[HSE06] ordered PbSe0.5Te0.5, ultrathin sheet, lattice fixed to that of Sn2SeTe: calculated minimum vertical band gap = 1.216 eV
[AM05] tetragonal FeGe2 (iron digermanide) in P4/mmm, tetragonal, antiferromagnetic order between adjacent (110) planes (remark: doubtful: it includes the strain energy of another functional's geometry): relative energy vs. the run started from ferromagnetic order = -0.13 meV per Fe atom